Simulation summary

orthorhombic RbAg3I6 in Cmmm, No. 65; DFT-HSE06; density of states N(E) averaged over approximately E_F ± 0.2 eV 0.243 states/eV per atom